crystal, space group, case, theory, average outward breathing displacement of the defect's nearest neighbours [Å], maximum host-atom displacement Δr_max [Å]
ScInN2, P4mm, "neutral In vacancy (site 1 of 3), 48-atom cell", r²SCAN, 0.095, 0.106
Ti-Zn-Sn compound Ti2ZnSn, P4/mmm, "neutral titanium monovacancy, 32-atom simulation cell", r²SCAN, -0.028, 0.052